Calculated properties

CH2CH2I adsorbed on Ir(111) precovered with 7.8 CO per nm², 1.03 nm² cell | rev-vdW-DF2 (remark: the layer rearranges into a higher form than its reference, and a lower one may exist) | shortest bond from adsorbate C to surface Ir: 2.17 Å | shortest bond from adsorbate I to surface Ir: 2.74 Å | longest C-H bond length within the adsorbate: 1.11 Å | C-C bond length within the adsorbate: 1.49 Å | C-I bond length within the adsorbate: 2.29 Å